Calculations on the reaction O-H* + HfCp(NMe2)3 → O-Hf(C5H5)(NMe2)2* + HNMe2 (HfCp(NMe2)3 = (cyclopentadienyl)tris(dimethylamido)hafnium) at a full inhibitor layer of butanoic acid (bound by nPrCOOH + OH* → C4H7O2* + H2O; 3.4 per nm²) on a-SiO2 (4.1 OH/nm²) (in-plane cell area 1.45 nm²) with optB88-vdW//r2SCAN+rVV10 (remark: not checked against measurements; from a constrained structure, not a true saddle; one patch of a glass that a learned potential made; the slab has a lower form) yield an apparent activation energy relative to the separated reactants of -0.12 eV, an energy barrier with respect to the adsorbed state of 1.07 eV and a change in transition-state energy due to the inhibitor (inhibited − uninhibited, most favorable site on each) of 1.78 eV.